First-principles data

EuCoPdAl9 in P-6m2 | SevenNet-l3i5 (machine-learned potential) | elastic constant C44 28.68 GPa | Poisson's ratio (Hill average) 0.367 | longitudinal speed of sound in a polycrystal 5.225 km/s | transverse speed of sound in a polycrystal 2.391 km/s | elastic Debye temperature 304.8 K
Fe9Ga2Al in I4/mmm, #139 | PET-OMat-S (machine-learned potential) | elastic constant C44 125.0 GPa
ordered In0.25Ga0.75Sb in R3m, #160 | MACE-MPA-0 (machine-learned potential) | elastic constant C44 19.79 GPa
In2PAs in I-42d | GFN1-xTB (tight binding) | elastic constant C44 26.26 GPa | Poisson's ratio (Hill average) 0.352 | Vickers hardness (empirical estimate) 2.950 GPa | longitudinal speed of sound in a polycrystal 4.092 km/s | transverse speed of sound in a polycrystal 1.955 km/s | elastic Debye temperature 217.5 K